First-principles data

non-crystalline In-Ga oxide of metal composition In:Ga = 1:2, Ga atom (bonded to 5 O; to 4 O without the defect; 2.50 Å from the defect) at interstitial H (charge -1; as a hydroxyl; nearest metals Ga at 2.5 Å, In at 2.6 Å, Ga at 2.6 Å, In at 2.8 Å and Ga at 2.9 Å) | LAK on r2SCAN geometries (remark: such values missed their lab check; a learned potential made the glass; metals trap two of the electrons, and in HSE06 such forms are almost never as stable as charge +1; includes a lasting rearrangement of the glass) | ⁷¹Ga quadrupolar coupling constant C_Q: -13.8 MHz
InGaZnO4 in the amorphous state, Ga atom (bonded to 4 O; 3.46 Å from the defect) at an O vacancy (charge 0; the missing O was bonded to 1 In, 2 Ga and 1 Zn; nearest metals Ga at 1.5 Å, Ga at 1.7 Å, Zn at 2.2 Å, In at 2.4 Å and Ga at 3.5 Å) | LAK on r2SCAN geometries (remark: such values missed their lab check; a learned potential made the glass) | ⁷¹Ga quadrupolar coupling constant C_Q: 17.8 MHz
amorphous phase of In-Ga-Zn-O with 5:1:6 cation stoichiometry, Ga atom (bonded to 4 O at 1.82 to 1.89 Å), defect-free, melt-quenched sample 1 | r²SCAN (remark: such values missed their lab check; a learned potential made the glass) | ⁷¹Ga quadrupolar coupling constant C_Q: -20.0 MHz | asymmetry parameter η of the electric field gradient tensor: 0.25
amorphous Ga-Zn oxide (Ga:Zn = 2:1), Ga atom (neighbours O at 1.85, 1.87 and 1.92 Å; H at 1.58 Å; nearest metal Zn at 2.81 Å; 1.58 Å from the defect) at an O vacancy holding one H (charge +1; as H on metal; the missing O was bonded to 2 Ga and 1 Zn; nearest metals Ga at 1.8 Å, Zn at 2.2 Å, Ga at 2.8 Å, Ga at 3.1 Å and Ga at 3.3 Å) | r²SCAN (remark: such values missed their lab check; a learned potential made the glass) | ⁷¹Ga quadrupolar coupling constant C_Q: 19.2 MHz | asymmetry parameter η of the electric field gradient tensor: 0.74
amorphous In-Ga-Zn oxide (In:Ga:Zn = 1:1:2), Ga atom (neighbours O at 1.81, 1.88 and 1.96 Å; H at 1.57 Å; nearest metal Zn at 2.79 Å; 1.57 Å from the defect) at an O vacancy holding two H (charge 0; as two H on metals; the missing O was bonded to 1 In, 1 Ga and 2 Zn; nearest metals In at 1.9 Å, Zn at 2.4 Å, Zn at 2.4 Å, Ga at 2.7 Å and Zn at 3.4 Å) | LAK on r2SCAN geometries (remark: such values missed their lab check; a learned potential made the glass; includes a lasting rearrangement of the glass) | ⁷¹Ga quadrupolar coupling constant C_Q: 28.3 MHz | asymmetry parameter η of the electric field gradient tensor: 0.45
amorphous phase of In-Ga-Zn-O with 2:1:1 cation stoichiometry, Ga atom (bonded to 4 O at 1.82 to 1.91 Å) (the lower in coupling of 2 such), defect-free, melt-quenched sample 1 | LAK on r2SCAN geometries (remark: such values missed their lab check; a learned potential made the glass) | ⁷¹Ga quadrupolar coupling constant C_Q: 19.6 MHz
amorphous phase of In-Ga-Zn-O with 3:1:1 cation stoichiometry, Ga atom (with a share of the trapped electrons; neighbours O at 1.92, 1.93 and 1.99 Å; nearest metal In at 2.96 Å; 1.58 Å from the defect) at an O vacancy (charge 0; the missing O was bonded to 2 In and 1 Ga; nearest metals Ga at 1.6 Å, In at 1.9 Å, In at 2.6 Å, In at 3.5 Å and In at 3.7 Å) | LAK on r2SCAN geometries (remark: such values missed their lab check; a learned potential made the glass; it may ionize in a larger cell) | ⁷¹Ga quadrupolar coupling constant C_Q: 14.6 MHz | asymmetry parameter η of the electric field gradient tensor: 0.77
non-crystalline In-Ga oxide of metal composition In:Ga = 1:1, Ga atom (neighbours O at 1.82, 1.85, 1.90 and 2.31 Å; H at 1.69 Å; nearest metal Ga at 2.95 Å; 1.69 Å from the defect) at an O vacancy holding one H (charge +1; as H on metal; the missing O was bonded to 3 In and 1 Ga; nearest metals Ga at 1.8 Å, In at 2.3 Å, In at 2.4 Å, Ga at 3.2 Å and In at 3.3 Å) | r²SCAN (remark: such values missed their lab check; a learned potential made the glass) | ⁷¹Ga quadrupolar coupling constant C_Q: -8.7 MHz | asymmetry parameter η of the electric field gradient tensor: 0.35
Ga2O3 in the amorphous state, Ga atom (bonded to 4 O; 3.58 Å from the defect) at interstitial H (charge +1; as a hydroxyl; nearest metals Ga at 2.4 Å, Ga at 2.5 Å, Ga at 2.6 Å, Ga at 2.7 Å and Ga at 3.2 Å) | HSE06 on r2SCAN geometries (remark: such values missed their lab check; a learned potential made the glass; the sign means little, as η is near 1) | ⁷¹Ga quadrupolar coupling constant C_Q: -17.4 MHz
amorphous phase of In-Ga-Zn-O with 1:2:1 cation stoichiometry, Ga atom (bonded to 4 O; 2.69 Å from the defect) at interstitial H (charge +1; as a hydroxyl; nearest metals Ga at 2.4 Å, Ga at 2.4 Å, Zn at 2.4 Å, Ga at 2.7 Å and Zn at 2.9 Å) | r²SCAN (remark: such values missed their lab check; a learned potential made the glass) | ⁷¹Ga quadrupolar coupling constant C_Q: -7.0 MHz | asymmetry parameter η of the electric field gradient tensor: 0.81
amorphous phase of In-Ga-Zn-O with 4:1:1 cation stoichiometry, Ga atom (neighbours O at 1.87, 1.90, 1.92 and 2.01 Å; H at 1.78 Å; nearest metal Ga at 3.13 Å; 1.78 Å from the defect) at an O vacancy holding one H (charge -1; as H on metal; the missing O was bonded to 1 In and 2 Ga; nearest metals Zn at 1.7 Å, In at 1.8 Å, In at 2.3 Å, In at 2.4 Å and Ga at 3.5 Å) | LAK on r2SCAN geometries (remark: such values missed their lab check; a learned potential made the glass; metals trap two of the electrons, and in HSE06 such forms are almost never as stable as charge +1) | ⁷¹Ga quadrupolar coupling constant C_Q: 9.2 MHz | asymmetry parameter η of the electric field gradient tensor: 0.52
amorphous In-Ga-Zn oxide (In:Ga:Zn = 1:3:2), Ga atom (bonded to 4 O at 1.83 to 1.93 Å), defect-free, quenched sample 2 | LAK on r2SCAN geometries (remark: such values missed their lab check; a learned potential made the glass) | ⁷¹Ga quadrupolar coupling constant C_Q: 17.2 MHz
amorphous phase of In-Ga-Zn-O with 1:1:4 cation stoichiometry, Ga atom (bonded to 5 O; to 4 O without the defect; 2.97 Å from the defect) at an O vacancy holding two H (charge 0; as two H on metals; the missing O was bonded to 2 Ga and 1 Zn; nearest metals Zn at 1.9 Å, Ga at 1.9 Å, Ga at 2.1 Å, Ga at 3.0 Å and Ga at 3.1 Å) | HSE06 on r2SCAN geometries (remark: such values missed their lab check; a learned potential made the glass; includes a lasting rearrangement of the glass; the sign means little, as η is near 1) | ⁷¹Ga quadrupolar coupling constant C_Q: -10.3 MHz